DFT results

When the gas-phase reaction Zn(EtCp)2 → Zn(EtCp) + EtCp is calculated with PBE0-D3(BJ) (remark: not checked against measurements), the bond dissociation enthalpy at 298 K is 237.9 kJ/mol and the reaction entropy at 298 K and 1 bar is 199 J/(mol K).
When the gas-phase reaction AlF3(OH2) → AlF3 + H2O is calculated with ωB97M(2)//PBE0-D3(BJ) (remark: this method missed its lab check), the bond dissociation enthalpy at 298 K is 121.2 kJ/mol.
We ran r2SCAN-D4//PBE0-D3(BJ) on the gas-phase reaction TiCl3Br → TiCl3 + Br and found that its bond dissociation enthalpy at 298 K is 338.8 kJ/mol.
When the gas-phase reaction TaCl4(NHEt) → TaCl4 + NHEt is calculated with PBE0-D3(BJ) (remark: not checked against measurements), the bond dissociation enthalpy at 298 K is 322.6 kJ/mol and the reaction entropy at 298 K and 1 bar is 184 J/(mol K).